Relaxed structures from a DFT study of these cases:
- HfCl4 adsorbed on a full inhibitor layer of (dimethylamino)trimethylsilane (bound by SiMe3(NMe2) → SiC5H14N* + ½ H2; 2.2 per nm²) on bare Ru(10-10)
- the reaction HfCl4 → HfCl3* + Cl* at a full inhibitor layer of (dimethylamino)trimethylsilane (bound by SiMe3(NMe2) → SiC5H14N* + ½ H2; 2.2 per nm²) on bare Ru(10-10)
- the reaction HfCl4 → HfCl4* (between the inhibitors) at a full inhibitor layer of (dimethylamino)trimethylsilane (bound by SiMe3(NMe2) → SiC5H14N* + ½ H2; 2.2 per nm²) on bare Ru(10-10)
- the reaction [C5H14NSi]* + HfCl4 → Cl* + [C5H14NSi]HfCl3* at a full inhibitor layer of (dimethylamino)trimethylsilane (bound by SiMe3(NMe2) → SiC5H14N* + ½ H2; 2.2 per nm²) on bare Ru(10-10)
- HfCl4 adsorbed on a full inhibitor layer of (dimethylamino)trimethylsilane (bound by SiMe3(NMe2) → SiC5H14N* + ½ H2; 2.2 per nm²), less one molecule per cell, on bare Ru(10-10)
- the reaction HfCl4 → HfCl3* + Cl* at a full inhibitor layer of (dimethylamino)trimethylsilane (bound by SiMe3(NMe2) → SiC5H14N* + ½ H2; 2.2 per nm²), less one molecule per cell, on bare Ru(10-10)

They can include metastable forms and reference structures, such as a clean host or a free molecule. Learned potentials proposed many of the starting structures, and made any amorphous part.

A slab (C10Cl4H28HfN2Ru64Si2, net moment 0.5 μB), relaxed in r2SCAN+rVV10 with the first 32 atoms held:
111
Lattice="10.788 0 0 -5.394 8.5036 0 0 0 30" pbc="T T F"
Ru 0 1.063 6
Ru 2.697 1.063 6
Ru 5.394 1.063 6
Ru 8.091 1.063 6
Ru -2.697 5.315 6
Ru 0 5.315 6
Ru 2.697 5.315 6
Ru 5.394 5.315 6
Ru -1.349 3.189 6.779
Ru 1.349 3.189 6.779
Ru 4.046 3.189 6.779
Ru 6.743 3.189 6.779
Ru -4.045 7.441 6.779
Ru -1.348 7.441 6.779
Ru 1.349 7.441 6.779
Ru 4.046 7.441 6.779
Ru 1.349 1.063 8.336
Ru 4.045 1.063 8.336
Ru 6.743 1.063 8.336
Ru 9.44 1.063 8.336
Ru -1.349 5.315 8.336
Ru 1.349 5.315 8.336
Ru 4.046 5.315 8.336
Ru 6.743 5.315 8.336
Ru 0 3.189 9.114
Ru 2.697 3.189 9.114
Ru 5.394 3.189 9.114
Ru 8.091 3.189 9.114
Ru -2.697 7.441 9.114
Ru 0 7.441 9.114
Ru 2.697 7.441 9.114
Ru 5.394 7.441 9.114
Ru -0.002 1.054 10.704
Ru 2.697 1.072 10.705
Ru 5.392 1.067 10.705
Ru 8.09 1.06 10.703
Ru -2.7 5.319 10.709
Ru -0.005 5.315 10.708
Ru 2.696 5.306 10.704
Ru 5.392 5.318 10.7
Ru -1.351 3.186 11.485
Ru 1.344 3.191 11.457
Ru 4.054 3.195 11.454
Ru 6.737 3.187 11.471
Ru -4.059 7.442 11.481
Ru -1.349 7.443 11.487
Ru 1.347 7.43 11.487
Ru 4.03 7.428 11.456
Ru 9.449 1.035 12.99
Ru 1.363 1.088 12.992
Ru 4.037 1.09 12.994
Ru 6.748 1.057 12.99
Ru -1.35 5.318 13.015
Ru 1.351 5.287 13.014
Ru 4.065 5.3 13.006
Ru 6.738 5.312 13.004
Ru -0.013 3.179 13.691
Ru 5.413 3.158 13.744
Ru 8.106 3.183 13.678
Ru 0 7.442 13.698
Ru 2.685 7.428 13.714
Ru -2.705 7.453 13.678
Ru 2.7 3.218 13.796
Ru 5.436 7.453 13.756
H 5.051 0.201 15.659
H -1.177 1.904 15.728
H 2.567 8.142 15.663
H 1.439 0.109 15.844
H 6.374 5.082 15.846
C -4.694 7.799 15.782
C 2.636 2.89 15.881
N 5.585 3.149 15.94
H 7.691 3.186 15.878
H 3.251 6.48 15.923
H 6.965 1.544 15.999
H 1.838 2.172 16.099
H 4.648 5.028 16.218
H -4.209 6.898 16.166
C 6.877 2.576 16.329
H 2.322 3.852 16.314
C 5.607 4.548 16.409
C 3.071 7.455 16.395
C 4.52 0.445 16.594
H -1.796 8.361 16.611
Si 4.172 2.281 16.709
C -0.887 1.667 16.767
Si 4.674 8.314 16.859
H 0.056 2.175 16.967
H 2.327 7.326 17.18
H 5.141 0.128 17.435
H 9.125 2.142 17.381
H 7.028 2.636 17.414
H 5.849 4.583 17.478
H 1.623 0.212 18.424
C 4.234 2.726 18.527
H -3.952 6.948 18.527
H 3.824 3.716 18.733
H 4.851 5.912 18.749
N 5.007 8.035 18.664
H 5.25 2.672 18.93
C -4.312 7.907 18.909
H 3.63 2.013 19.092
H 3.324 6.775 19.055
Cl 7.391 0.474 19.205
C 4.396 6.789 19.216
Cl 0.855 2.484 19.545
Cl 8.467 3.563 19.735
Hf 9.521 1.431 19.791
H -4.112 7.948 19.982
H 4.586 6.739 20.289
Cl 9.689 0.727 21.978

A slab (C10Cl4H28HfN2Ru64Si2, net moment 0.5 μB), relaxed in r2SCAN+rVV10 with the first 32 atoms held:
111
Lattice="10.788 0 0 -5.394 8.5036 0 0 0 30" pbc="T T F"
Ru 0 1.063 6
Ru 2.697 1.063 6
Ru 5.394 1.063 6
Ru 8.091 1.063 6
Ru -2.697 5.315 6
Ru 0 5.315 6
Ru 2.697 5.315 6
Ru 5.394 5.315 6
Ru -1.349 3.189 6.779
Ru 1.349 3.189 6.779
Ru 4.046 3.189 6.779
Ru 6.743 3.189 6.779
Ru -4.045 7.441 6.779
Ru -1.348 7.441 6.779
Ru 1.349 7.441 6.779
Ru 4.046 7.441 6.779
Ru 1.349 1.063 8.336
Ru 4.045 1.063 8.336
Ru 6.743 1.063 8.336
Ru 9.44 1.063 8.336
Ru -1.349 5.315 8.336
Ru 1.349 5.315 8.336
Ru 4.046 5.315 8.336
Ru 6.743 5.315 8.336
Ru 0 3.189 9.114
Ru 2.697 3.189 9.114
Ru 5.394 3.189 9.114
Ru 8.091 3.189 9.114
Ru -2.697 7.441 9.114
Ru 0 7.441 9.114
Ru 2.697 7.441 9.114
Ru 5.394 7.441 9.114
Ru -0.002 1.055 10.704
Ru 2.697 1.07 10.703
Ru 5.392 1.07 10.705
Ru 8.09 1.06 10.703
Ru -2.7 5.318 10.708
Ru -0.005 5.314 10.706
Ru 2.696 5.306 10.703
Ru 5.391 5.319 10.699
Ru -1.351 3.187 11.484
Ru 1.345 3.192 11.455
Ru 4.051 3.194 11.458
Ru 6.736 3.189 11.47
Ru -4.061 7.443 11.478
Ru -1.347 7.444 11.483
Ru 1.345 7.432 11.485
Ru 4.03 7.431 11.451
Ru 9.449 1.037 12.989
Ru 1.356 1.089 12.987
Ru 4.037 1.089 12.993
Ru 6.748 1.06 12.99
Ru -1.349 5.32 13.011
Ru 1.351 5.29 13.007
Ru 4.066 5.308 13.001
Ru 6.738 5.313 13.002
Ru -0.016 3.186 13.69
Ru 5.412 3.163 13.745
Ru 8.105 3.182 13.676
Ru -0.001 7.445 13.694
Ru 2.683 7.426 13.712
Ru -2.71 7.455 13.676
Ru 2.7 3.23 13.791
Ru 5.436 7.45 13.754
H 5.149 0.144 15.682
H -1.122 1.936 15.721
H 2.588 8.166 15.677
H 1.469 0.077 15.84
C -4.687 7.789 15.775
C 2.651 2.78 15.854
N 5.593 3.131 15.943
H 7.7 3.193 15.873
H 6.371 5.066 15.888
H 3.268 6.507 15.938
H 6.993 1.543 15.994
H 1.884 2.018 16.029
H 4.634 4.998 16.213
H -4.224 6.876 16.162
C 6.894 2.574 16.326
H 2.279 3.709 16.313
C 5.592 4.526 16.426
C 3.086 7.481 16.411
C 4.594 0.394 16.602
H -1.714 8.297 16.606
Si 4.199 2.222 16.699
C -0.846 1.69 16.762
Si 4.695 8.334 16.858
H 0.098 2.191 16.974
H 2.345 7.351 17.197
H 9.161 2.168 17.367
H 7.048 2.633 17.411
H 5.202 0.096 17.46
H 5.806 4.551 17.501
H 1.657 0.279 18.376
C 4.231 2.665 18.517
H -3.895 7.015 18.511
H 3.781 3.638 18.728
H 4.9 5.955 18.746
N 5.053 8.078 18.662
H 5.246 2.646 18.926
C -4.26 7.977 18.884
H 3.653 1.925 19.075
H 3.39 6.819 19.121
Cl 7.431 0.502 19.22
C 4.468 6.832 19.236
Cl 0.885 2.549 19.54
Cl 8.487 3.604 19.713
Hf 9.559 1.482 19.781
H -4.042 8.043 19.951
H 4.707 6.777 20.3
Cl 9.742 0.773 21.967

A slab (C10H28N2Ru64Si2, net moment 0.4 μB), relaxed in r2SCAN+rVV10 with the first 32 atoms held:
106
Lattice="10.788 0 0 -5.394 8.5036 0 0 0 27.5" pbc="T T F"
Ru 0 1.063 6
Ru 2.697 1.063 6
Ru 5.394 1.063 6
Ru 8.091 1.063 6
Ru -2.697 5.315 6
Ru 0 5.315 6
Ru 2.697 5.315 6
Ru 5.394 5.315 6
Ru -1.349 3.189 6.779
Ru 1.349 3.189 6.779
Ru 4.046 3.189 6.779
Ru 6.743 3.189 6.779
Ru -4.045 7.441 6.779
Ru -1.348 7.441 6.779
Ru 1.349 7.441 6.779
Ru 4.046 7.441 6.779
Ru 1.349 1.063 8.336
Ru 4.045 1.063 8.336
Ru 6.743 1.063 8.336
Ru 9.44 1.063 8.336
Ru -1.349 5.315 8.336
Ru 1.349 5.315 8.336
Ru 4.046 5.315 8.336
Ru 6.743 5.315 8.336
Ru 0 3.189 9.114
Ru 2.697 3.189 9.114
Ru 5.394 3.189 9.114
Ru 8.091 3.189 9.114
Ru -2.697 7.441 9.114
Ru 0 7.441 9.114
Ru 2.697 7.441 9.114
Ru 5.394 7.441 9.114
Ru -0.002 1.056 10.703
Ru 2.698 1.068 10.704
Ru 5.391 1.068 10.707
Ru 8.09 1.061 10.702
Ru -2.699 5.32 10.706
Ru -0.006 5.315 10.707
Ru 2.697 5.305 10.703
Ru 5.391 5.316 10.701
Ru 1.346 3.194 11.447
Ru 4.026 7.432 11.445
Ru -1.349 3.189 11.483
Ru 4.056 3.193 11.461
Ru 6.736 3.188 11.472
Ru -4.064 7.441 11.484
Ru -1.347 7.445 11.483
Ru 1.344 7.433 11.486
Ru 9.454 1.046 12.993
Ru 1.359 1.102 12.985
Ru 4.037 1.089 12.995
Ru 6.75 1.063 12.994
Ru -1.353 5.325 13.014
Ru 1.354 5.286 13.008
Ru 4.064 5.302 13.004
Ru 6.743 5.298 13.003
Ru -0.018 3.19 13.692
Ru 8.119 3.179 13.683
Ru 0.004 7.442 13.696
Ru 2.687 7.431 13.703
Ru 5.441 7.446 13.724
Ru -2.736 7.453 13.692
Ru 2.701 3.215 13.79
Ru 5.423 3.162 13.767
C -4.421 7.805 15.625
H 2.926 8.27 15.584
H 1.557 0.232 15.688
H 5.161 0.18 15.696
C 2.651 2.891 15.872
N 5.609 3.129 16.002
H 7.728 3.119 15.982
H 6.408 5.072 16
H 3.161 6.501 15.971
H -3.796 6.981 16.003
H 6.97 1.505 16.069
H 1.804 2.243 16.123
H 4.661 5.006 16.236
H -0.702 1.969 16.272
H 2.411 3.882 16.287
C 6.891 2.534 16.413
C 3.238 7.523 16.36
C 5.604 4.525 16.492
H -1.745 8.314 16.53
C 4.557 0.413 16.587
Si 4.173 2.245 16.687
Si 4.969 8.066 16.865
C -0.571 1.403 17.204
H 2.492 7.637 17.153
H 5.117 0.098 17.473
H 7.018 2.577 17.504
H 5.754 4.561 17.577
H 0.313 1.795 17.714
H 9.352 1.604 17.844
H -3.435 7.904 18.233
N 5.381 7.188 18.304
C 4.106 2.622 18.531
H 3.788 3.644 18.739
H 3.525 6.288 18.678
C -4.132 7.447 18.94
H 3.369 1.951 18.984
H 5.057 2.445 19.044
C 4.428 6.59 19.209
H -3.676 6.515 19.299
H 4.855 5.691 19.672
H -4.225 8.123 19.804
H 4.133 7.265 20.029

A slab (C10Cl4H28HfN2Ru64Si2, net moment 0.6 μB), relaxed in r2SCAN+rVV10 with the first 32 atoms held:
111
Lattice="10.788 0 0 -5.394 8.5036 0 0 0 30" pbc="T T F"
Ru 0 1.063 6
Ru 2.697 1.063 6
Ru 5.394 1.063 6
Ru 8.091 1.063 6
Ru -2.697 5.315 6
Ru 0 5.315 6
Ru 2.697 5.315 6
Ru 5.394 5.315 6
Ru -1.349 3.189 6.779
Ru 1.349 3.189 6.779
Ru 4.046 3.189 6.779
Ru 6.743 3.189 6.779
Ru -4.045 7.441 6.779
Ru -1.348 7.441 6.779
Ru 1.349 7.441 6.779
Ru 4.046 7.441 6.779
Ru 1.349 1.063 8.336
Ru 4.045 1.063 8.336
Ru 6.743 1.063 8.336
Ru 9.44 1.063 8.336
Ru -1.349 5.315 8.336
Ru 1.349 5.315 8.336
Ru 4.046 5.315 8.336
Ru 6.743 5.315 8.336
Ru 0 3.189 9.114
Ru 2.697 3.189 9.114
Ru 5.394 3.189 9.114
Ru 8.091 3.189 9.114
Ru -2.697 7.441 9.114
Ru 0 7.441 9.114
Ru 2.697 7.441 9.114
Ru 5.394 7.441 9.114
Ru 0.008 1.053 10.714
Ru 2.692 1.065 10.715
Ru 5.392 1.078 10.709
Ru 8.094 1.058 10.712
Ru -2.706 5.315 10.678
Ru 0.003 5.319 10.691
Ru 2.709 5.312 10.689
Ru 5.398 5.313 10.715
Ru -1.352 3.185 11.475
Ru 1.357 3.186 11.488
Ru 4.048 3.191 11.484
Ru 6.735 3.2 11.482
Ru -4.041 7.429 11.467
Ru -1.351 7.445 11.472
Ru 1.353 7.433 11.473
Ru 4.063 7.427 11.481
Ru -1.376 5.325 12.935
Ru 1.352 1.016 13.002
Ru 9.437 1.027 12.988
Ru 4.048 1.072 13.01
Ru 6.741 1.116 12.991
Ru 1.362 5.281 12.994
Ru 4.044 5.314 12.995
Ru 6.721 5.337 12.99
Ru -0.022 3.213 13.684
Ru 8.121 3.186 13.695
Ru 2.669 7.43 13.678
Ru 0.029 7.458 13.668
Ru 2.669 3.206 13.777
Ru 5.382 3.187 13.803
Ru -2.672 7.429 13.77
Ru 5.36 7.434 13.872
Hf -0.275 5.428 15.504
H 9.445 0.426 15.648
H 2.278 1.286 15.631
H 0.366 0.668 15.746
C 2.474 2.364 15.71
H 5.523 5.657 15.75
Cl 1.352 7.409 15.748
Cl -1.282 3.105 15.758
C 5.001 8.375 15.775
H 3.815 5.172 15.853
N 5.22 3.58 16.003
Cl -2.418 6.558 16.04
H 1.605 2.819 16.2
C 4.819 4.982 16.243
H 6.966 2.456 16.424
H 7.178 4.223 16.408
H 4.49 0.121 16.549
C 6.517 3.408 16.696
Si 3.959 2.525 16.807
C 4.763 0.909 17.245
H 5.848 0.962 17.284
H 4.842 5.194 17.311
Si 4.879 8.082 17.663
H 6.386 3.448 17.786
Cl 0.424 4.988 17.774
H 2.991 6.356 17.808
H 2.146 0.3 17.859
H 0.248 1.964 18.096
H 4.423 0.609 18.238
H 9.29 1.813 18.204
H 2.481 7.993 18.156
C 3.303 7.285 18.278
C -0.557 1.302 18.419
C 3.502 3.308 18.445
H 2.979 4.259 18.369
N -4.567 7.273 18.413
C -3.377 8.062 18.649
H -2.484 7.429 18.653
H 2.818 2.612 18.942
H 4.369 3.424 19.101
H 6.945 5.482 19.239
H 5.181 5.645 19.249
C 6.116 6.191 19.365
H 3.399 7.104 19.352
H -0.484 1.196 19.507
H 1.978 0.092 19.614
H 6.156 6.555 20.405

A slab (C10Cl4H28HfN2Ru64Si2, net moment 0.2 μB), relaxed in r2SCAN+rVV10 with the first 32 atoms held:
111
Lattice="10.788 0 0 -5.394 8.5036 0 0 0 30" pbc="T T F"
Ru 0 1.063 6
Ru 2.697 1.063 6
Ru 5.394 1.063 6
Ru 8.091 1.063 6
Ru -2.697 5.315 6
Ru 0 5.315 6
Ru 2.697 5.315 6
Ru 5.394 5.315 6
Ru -1.349 3.189 6.779
Ru 1.349 3.189 6.779
Ru 4.046 3.189 6.779
Ru 6.743 3.189 6.779
Ru -4.045 7.441 6.779
Ru -1.348 7.441 6.779
Ru 1.349 7.441 6.779
Ru 4.046 7.441 6.779
Ru 1.349 1.063 8.336
Ru 4.045 1.063 8.336
Ru 6.743 1.063 8.336
Ru 9.44 1.063 8.336
Ru -1.349 5.315 8.336
Ru 1.349 5.315 8.336
Ru 4.046 5.315 8.336
Ru 6.743 5.315 8.336
Ru 0 3.189 9.114
Ru 2.697 3.189 9.114
Ru 5.394 3.189 9.114
Ru 8.091 3.189 9.114
Ru -2.697 7.441 9.114
Ru 0 7.441 9.114
Ru 2.697 7.441 9.114
Ru 5.394 7.441 9.114
Ru 0.003 1.052 10.71
Ru 2.692 1.064 10.711
Ru 5.398 1.073 10.721
Ru 8.09 1.058 10.72
Ru -2.709 5.319 10.672
Ru 0.013 5.32 10.671
Ru 2.707 5.306 10.693
Ru 5.404 5.313 10.713
Ru -1.353 3.192 11.471
Ru 1.355 3.187 11.48
Ru 4.056 3.192 11.477
Ru 6.733 3.182 11.51
Ru -4.042 7.435 11.468
Ru 1.354 7.434 11.461
Ru 4.062 7.431 11.481
Ru -1.345 7.455 11.477
Ru -1.369 5.335 12.896
Ru 1.343 1.033 12.998
Ru 9.454 1.041 12.979
Ru 4.028 1.074 13.016
Ru 6.743 1.093 13.03
Ru 1.346 5.291 12.999
Ru 4.052 5.318 12.987
Ru 6.711 5.333 12.989
Ru -0.021 3.221 13.672
Ru 8.134 3.215 13.703
Ru 0.012 7.435 13.726
Ru 2.692 7.354 13.685
Ru 2.666 3.214 13.767
Ru 5.36 3.199 13.818
Ru -2.687 7.438 13.764
Ru 5.366 7.44 13.866
Cl 6.851 0.063 15.326
Hf -0.897 5.553 15.45
H 9.564 0.572 15.591
H 2.094 1.451 15.721
C 2.407 2.5 15.735
H 5.489 5.64 15.732
H 0.491 0.616 15.775
Cl -1.266 3.095 15.782
C 5.038 8.418 15.769
H 3.789 5.162 15.869
N 5.187 3.571 16.046
Cl -2.846 6.815 16.142
H 1.593 3.085 16.181
C 4.794 4.982 16.256
H 4.534 0.175 16.544
H 6.906 2.428 16.535
H 7.148 4.187 16.455
Si 3.883 2.568 16.842
C 6.468 3.396 16.763
C 4.6 0.923 17.33
H 4.831 5.225 17.318
Cl 0.376 5.616 17.448
H 2.86 6.481 17.4
H 5.641 0.998 17.645
Si 4.737 8.142 17.635
H 6.323 3.482 17.849
H 2.303 8.066 17.859
C 3.103 7.341 18.018
H 0.067 2.029 18.145
H 1.927 0.378 18.157
H 4.04 0.551 18.187
H 9.103 1.861 18.161
H 2.914 4.354 18.339
C -0.751 1.356 18.413
C 3.4 3.386 18.46
N 5.976 7.327 18.544
H 2.672 2.72 18.936
H -2.741 7.458 18.905
C -3.635 8.092 18.891
H 3.045 7.034 19.065
H 4.237 3.489 19.155
H 4.831 5.725 19.281
H 6.583 5.504 19.403
H -0.732 1.224 19.5
C 5.77 6.241 19.472
H 1.667 0.062 19.883
H 5.743 6.596 20.515

A slab (C10H28N2Ru64Si2, net moment 0.7 μB), relaxed in r2SCAN+rVV10 with the first 32 atoms held:
106
Lattice="10.788 0 0 -5.394 8.5036 0 0 0 27.5" pbc="T T F"
Ru 0 1.063 6
Ru 2.697 1.063 6
Ru 5.394 1.063 6
Ru 8.091 1.063 6
Ru -2.697 5.315 6
Ru 0 5.315 6
Ru 2.697 5.315 6
Ru 5.394 5.315 6
Ru -1.349 3.189 6.779
Ru 1.349 3.189 6.779
Ru 4.046 3.189 6.779
Ru 6.743 3.189 6.779
Ru -4.045 7.441 6.779
Ru -1.348 7.441 6.779
Ru 1.349 7.441 6.779
Ru 4.046 7.441 6.779
Ru 1.349 1.063 8.336
Ru 4.045 1.063 8.336
Ru 6.743 1.063 8.336
Ru 9.44 1.063 8.336
Ru -1.349 5.315 8.336
Ru 1.349 5.315 8.336
Ru 4.046 5.315 8.336
Ru 6.743 5.315 8.336
Ru 0 3.189 9.114
Ru 2.697 3.189 9.114
Ru 5.394 3.189 9.114
Ru 8.091 3.189 9.114
Ru -2.697 7.441 9.114
Ru 0 7.441 9.114
Ru 2.697 7.441 9.114
Ru 5.394 7.441 9.114
Ru -0.003 1.056 10.696
Ru 2.7 1.056 10.702
Ru 5.392 1.058 10.707
Ru 8.088 1.063 10.703
Ru -2.696 5.324 10.704
Ru -0.001 5.32 10.707
Ru 2.693 5.314 10.703
Ru 5.392 5.323 10.697
Ru 4.022 7.44 11.441
Ru -1.347 3.189 11.464
Ru 1.346 3.191 11.459
Ru 4.045 3.19 11.464
Ru 6.742 3.186 11.456
Ru -4.053 7.441 11.49
Ru -1.341 7.44 11.491
Ru 1.348 7.439 11.502
Ru 1.356 1.091 12.995
Ru 4.04 1.065 13.009
Ru 6.748 1.073 13.004
Ru 9.454 1.05 12.988
Ru -1.354 5.311 13.013
Ru 1.354 5.304 13.014
Ru 4.068 5.323 13.002
Ru 6.744 5.281 12.996
Ru -0.005 3.189 13.694
Ru 2.707 3.2 13.693
Ru 5.387 3.184 13.689
Ru 8.095 3.182 13.69
Ru -2.75 7.443 13.713
Ru 0.003 7.44 13.73
Ru 2.713 7.437 13.715
Ru 5.456 7.456 13.718
C -4.303 7.321 15.592
H 0.458 8.2 15.576
H 3.098 8.281 15.61
H -3.367 7.893 15.815
H 6.638 6.279 15.898
H -0.526 1.861 15.97
H 3.43 6.522 15.992
H -0.946 7.065 15.974
C 0.021 7.47 16.307
H 3.338 1.262 16.393
H 6.173 2.14 16.397
C 3.481 7.552 16.368
H 0.724 6.655 16.473
H 7.88 1.904 16.785
Si 5.237 8.083 16.799
C -0.038 1.441 16.86
H 0.998 1.786 16.855
C 6.888 2.079 17.225
H 2.794 7.646 17.215
C 3.705 1.134 17.411
H -0.54 1.853 17.739
H 6.909 3.064 17.713
Si 5.138 0.051 17.826
H 4.874 5.544 17.849
H 3.245 1.798 18.139
N 6.512 1.034 18.157
N 5.513 7.47 18.402
H 6.519 5.597 18.5
C 5.511 6.032 18.59
H 8.422 0.675 18.998
H -1.385 6.749 19.051
H 0.894 0.725 19.241
C 7.397 0.94 19.296
C -0.564 7.431 19.284
H -3.378 7.861 19.288
C -4.437 8.148 19.368
H 0.316 6.818 19.498
H 5.129 5.772 19.585
H 7.447 1.896 19.836
H 7.05 0.179 19.995
H -0.828 7.979 20.191
H -4.766 7.907 20.386

A slab (C10Cl4H28HfN2Ru64Si2, net moment 0.3 μB), relaxed in r2SCAN+rVV10 with the first 32 atoms held:
111
Lattice="10.788 0 0 -5.394 8.5036 0 0 0 30" pbc="T T F"
Ru 0 1.063 6
Ru 2.697 1.063 6
Ru 5.394 1.063 6
Ru 8.091 1.063 6
Ru -2.697 5.315 6
Ru 0 5.315 6
Ru 2.697 5.315 6
Ru 5.394 5.315 6
Ru -1.349 3.189 6.779
Ru 1.349 3.189 6.779
Ru 4.046 3.189 6.779
Ru 6.743 3.189 6.779
Ru -4.045 7.441 6.779
Ru -1.348 7.441 6.779
Ru 1.349 7.441 6.779
Ru 4.046 7.441 6.779
Ru 1.349 1.063 8.336
Ru 4.045 1.063 8.336
Ru 6.743 1.063 8.336
Ru 9.44 1.063 8.336
Ru -1.349 5.315 8.336
Ru 1.349 5.315 8.336
Ru 4.046 5.315 8.336
Ru 6.743 5.315 8.336
Ru 0 3.189 9.114
Ru 2.697 3.189 9.114
Ru 5.394 3.189 9.114
Ru 8.091 3.189 9.114
Ru -2.697 7.441 9.114
Ru 0 7.441 9.114
Ru 2.697 7.441 9.114
Ru 5.394 7.441 9.114
Ru -0.002 1.058 10.697
Ru 2.7 1.063 10.703
Ru 5.391 1.065 10.71
Ru 8.085 1.065 10.703
Ru -2.698 5.324 10.705
Ru 0 5.32 10.707
Ru 2.694 5.307 10.706
Ru 5.391 5.315 10.697
Ru 4.02 7.444 11.432
Ru -1.347 3.188 11.472
Ru 1.341 3.189 11.464
Ru 4.045 3.187 11.484
Ru 6.747 3.184 11.457
Ru -4.053 7.444 11.486
Ru -1.341 7.439 11.489
Ru 1.347 7.44 11.502
Ru 4.036 1.043 13.001
Ru 9.45 1.046 12.993
Ru 1.363 1.101 12.998
Ru 6.743 1.085 13.009
Ru -1.354 5.31 13.01
Ru 1.353 5.296 13.006
Ru 4.068 5.346 12.977
Ru 6.739 5.272 12.988
Ru -0.027 3.186 13.703
Ru 2.718 3.207 13.738
Ru 5.383 3.182 13.735
Ru 8.116 3.185 13.699
Ru -2.753 7.438 13.708
Ru 0.006 7.439 13.729
Ru 2.707 7.43 13.707
Ru 5.449 7.468 13.699
C -4.291 7.199 15.531
Cl 4.073 3.442 15.749
H 3.045 8.028 15.694
H 0.363 8.216 15.736
H 6.596 6.132 15.76
H -0.737 6.743 15.801
H -3.324 7.713 15.784
H 3.549 6.287 15.997
H -0.865 1.695 16.116
C 0.074 7.306 16.304
H 0.93 6.644 16.426
C 3.541 7.308 16.395
H 0.861 1.693 16.505
H 3.255 1.033 16.84
C -0.113 1.297 16.808
Si 5.287 7.931 16.774
H 5.821 1.819 17.114
H 7.279 0.84 17.334
H 2.905 7.299 17.286
H 7.091 5.826 17.748
C 3.293 0.497 17.794
H -0.322 1.69 17.806
C 6.503 1.403 17.863
Si -0.697 7.85 17.93
H 2.301 0.093 18.033
N 5.759 7.342 18.339
H 6.968 2.229 18.402
H -1.446 5.58 18.434
H 5.577 5.219 18.452
C 6.331 6.017 18.506
N 5.767 0.534 18.813
C -0.864 6.326 18.981
Cl 2.304 3.454 19.06
H 0.114 5.882 19.185
H 9.861 0.168 19.342
H 2.047 7.866 19.406
H 6.809 5.94 19.487
C 4.945 7.701 19.489
Hf 3.859 1.754 19.552
H 4.16 6.955 19.687
C 6.685 0.021 19.845
H -1.368 6.51 19.931
H 7.188 0.856 20.336
H 5.567 7.77 20.388
Cl 5.549 3.182 20.455
H 0.736 7.964 20.596
Cl 3.061 0.431 21.279

A slab (C10Cl4H28HfN2Ru64Si2, net moment 0.2 μB), relaxed in r2SCAN+rVV10 with the first 32 atoms held:
111
Lattice="10.788 0 0 -5.394 8.5036 0 0 0 30" pbc="T T F"
Ru 0 1.063 6
Ru 2.697 1.063 6
Ru 5.394 1.063 6
Ru 8.091 1.063 6
Ru -2.697 5.315 6
Ru 0 5.315 6
Ru 2.697 5.315 6
Ru 5.394 5.315 6
Ru -1.349 3.189 6.779
Ru 1.349 3.189 6.779
Ru 4.046 3.189 6.779
Ru 6.743 3.189 6.779
Ru -4.045 7.441 6.779
Ru -1.348 7.441 6.779
Ru 1.349 7.441 6.779
Ru 4.046 7.441 6.779
Ru 1.349 1.063 8.336
Ru 4.045 1.063 8.336
Ru 6.743 1.063 8.336
Ru 9.44 1.063 8.336
Ru -1.349 5.315 8.336
Ru 1.349 5.315 8.336
Ru 4.046 5.315 8.336
Ru 6.743 5.315 8.336
Ru 0 3.189 9.114
Ru 2.697 3.189 9.114
Ru 5.394 3.189 9.114
Ru 8.091 3.189 9.114
Ru -2.697 7.441 9.114
Ru 0 7.441 9.114
Ru 2.697 7.441 9.114
Ru 5.394 7.441 9.114
Ru -0.001 1.056 10.698
Ru 2.7 1.062 10.704
Ru 5.392 1.065 10.71
Ru 8.086 1.064 10.705
Ru -2.697 5.323 10.704
Ru 0 5.319 10.708
Ru 2.694 5.307 10.706
Ru 5.393 5.314 10.697
Ru 4.022 7.442 11.43
Ru -1.347 3.189 11.47
Ru 1.342 3.191 11.462
Ru 4.045 3.188 11.484
Ru 6.746 3.184 11.46
Ru -4.051 7.442 11.488
Ru -1.341 7.44 11.489
Ru 1.347 7.441 11.501
Ru 4.039 1.045 13.002
Ru 9.45 1.047 12.989
Ru 1.36 1.104 12.993
Ru 6.744 1.083 13.01
Ru -1.356 5.312 13.008
Ru 1.355 5.295 13.005
Ru 4.071 5.347 12.975
Ru 6.742 5.277 12.991
Ru -0.027 3.186 13.699
Ru 2.714 3.206 13.739
Ru 5.383 3.185 13.739
Ru 8.113 3.185 13.696
Ru -2.754 7.45 13.714
Ru 0.005 7.434 13.724
Ru 2.71 7.429 13.706
Ru 5.458 7.46 13.705
C -4.293 7.34 15.576
H 3.035 8.048 15.63
H 0.325 8.101 15.716
H -0.621 1.768 15.815
Cl 4.057 3.408 15.763
H -0.82 6.664 15.82
H -3.373 7.931 15.808
H 3.649 6.32 15.855
H 6.661 6.3 15.887
C 0.03 7.189 16.286
C 3.541 7.31 16.313
H 0.868 6.497 16.364
C -0.246 1.416 16.786
Si 5.216 8.056 16.786
H 3.352 1.049 16.992
H 0.738 1.863 16.953
H 7.278 0.718 17.104
H 5.833 1.736 17.056
H 2.865 7.197 17.165
H -0.926 1.793 17.555
C 6.581 1.292 17.721
H 5.527 5.514 17.815
C 3.391 0.458 17.915
Si -0.624 7.77 17.949
H 2.396 0.046 18.112
H 7.124 2.098 18.213
N 5.575 7.544 18.389
H -1.56 5.602 18.52
N 5.934 0.427 18.74
C 5.6 6.131 18.715
C -0.841 6.263 19.013
H 0.092 5.703 19.121
H 6.527 5.861 19.233
H 2.328 7.85 19.166
H 0.319 0.934 19.298
Cl 2.404 3.286 19.395
H 4.767 5.85 19.373
Hf 4.11 1.679 19.645
C -5.152 8.384 19.566
C 1.551 8.423 19.684
H -1.227 6.489 20.007
H 7.42 0.76 20.194
Cl 5.851 3.199 20.215
H -4.276 8.131 20.176
H 4.752 8.252 20.207
H 1.08 7.783 20.428
Cl 3.657 0.379 21.508
